Calculated properties

At the r²SCAN+rVV10 level, a 5-layer stack of H-MoTe2 in AbA BcB CaC BcB AbA stacking (anion positions in capital letters, lowest atomic plane first) (remark: not checked against measurements) shows a conduction band minimum relative to the vacuum above (at 0.60 of the way from Γ to K) of -3.923 eV, a share of the conduction band minimum on layer 1 from the bottom of 14 %, a share of the conduction band minimum on layer 2 from the bottom of 24 %, a share of the conduction band minimum on layer 3 from the bottom of 22 %, a share of the conduction band minimum on layer 4 from the bottom of 24 % and a share of the conduction band minimum on layer 5 from the bottom of 14 %.

At the rev-vdW-DF2 with spin-orbit coupling level, a 5-layer stack of InSe in AbbA CaaC BccB CaaC AbbA stacking (sites lettered from the bottom, anions in capitals) (remark: not checked against measurements) shows a conduction band minimum relative to the vacuum above (at Γ) of -5.055 eV, a share of the conduction band minimum on layer 1 from the bottom of 19 %, a share of the conduction band minimum on layer 2 from the bottom of 21 %, a share of the conduction band minimum on layer 3 from the bottom of 21 %, a share of the conduction band minimum on layer 4 from the bottom of 21 % and a share of the conduction band minimum on layer 5 from the bottom of 19 %.